Simulation summary

LiLa3GeS7 (P63), (10-10) face, against: water | band alignment in G0W0 (on r2SCAN's bands) | min(HER margin, OER margin) at pH = 7 (G0W0, lowest-energy facet) 0.55 eV